| Formula | Space group | System | Functional | Remark | Energy of substitution [eV] |
|---|---|---|---|---|---|
| InCuSiTe₄ | No. 82 | manganese atom occupying a copper lattice site, 1-in-5 replacement | PBEsol | doubtful | 1.0 |
| In2Ga4P5As | P3m1 | Si substituting for Ga (site 2 of 4), 1 in 16 | r2SCAN+rVV10 | doubtful | 1.6 |